DFT-r2SCAN run on 3R-silver gallium oxide, -3% isotropic strain within the (0001) plane finished: strain perpendicular to the (0001) plane = 1.076 %
DFT-r2SCAN run on ScAuO2 (R-3m), +2% biaxial strain in the (0001) plane finished: strain perpendicular to the (0001) plane = -1.163 %
DFT-HSE06 run on GaAl3As3Sb (P3m1), -2.4% biaxial strain in the (0001) plane finished: strain perpendicular to the (0001) plane = 1.069 %
DFT-r2SCAN run on Ti2HfSiC4 (#156), -0.8% isotropic strain within the (0001) plane finished: strain perpendicular to the (0001) plane = 0.842 %
DFT-HSE06 run on Na2TiTeO6 (R3), -2.4% biaxial strain in the (0001) plane finished: strain perpendicular to the (0001) plane = 1.395 %
DFT-r2SCAN run on Ga2Al2N3As (P3m1), +1% biaxial strain in the (0001) plane finished: strain perpendicular to the (0001) plane = -0.737 %
DFT-r2SCAN run on SnPb4Te5 (#166), -2% isotropic strain within the (0001) plane finished: strain perpendicular to the (0001) plane = 2.008 %
DFT-r2SCAN run on Al3InSc2N6 (#164), +0.8% isotropic strain within the (0001) plane finished: strain perpendicular to the (0001) plane = -0.278 %
HSE06+D3 run on InSiS3 (#162), -0.5% isotropic strain within the (0001) plane finished: strain perpendicular to the (0001) plane = 0.344 %
r2SCAN+rVV10 run on WMo2Se2Te4 (P3m1), +2% biaxial strain in the (0001) plane finished: strain perpendicular to the (0001) plane = -0.848 %
DFT-r2SCAN run on Cu5Ge (R32), +0.8% biaxial strain in the (0001) plane finished: strain perpendicular to the (0001) plane = -0.602 %
DFT-r2SCAN run on Ni3C (R-3c), -1.2% biaxial strain in the (0001) plane finished: strain perpendicular to the (0001) plane = 1.371 %
DFT-r2SCAN run on In2ScN3 (#156), +2% isotropic strain within the (0001) plane finished: strain perpendicular to the (0001) plane = -1.426 %
DFT-HSE06 run on Ge3SeTe2 (P3m1), -1.2% biaxial strain in the (0001) plane finished: strain perpendicular to the (0001) plane = 1.504 %
DFT-r2SCAN run on BiTeF (#186), -1% isotropic strain within the (0001) plane finished: strain perpendicular to the (0001) plane = 1.265 %
DFT-r2SCAN run on MgBaPH (#186), -2% isotropic strain within the (0001) plane finished: strain perpendicular to the (0001) plane = 1.375 %